[HSE] HfZrCu6 (space group Pmm2, orthorhombic), neutral vacant Cu site (site 3 of 4), simulation box of 32 atoms: mean density of states in a window of roughly ±0.4 eV centred on EF = 0.419 states/eV per atom
[HISS] ScGeSe (space group P4/nmm, tetragonal): mean density of states in a window of roughly ±0.4 eV centred on EF = 0.235 states/eV per atom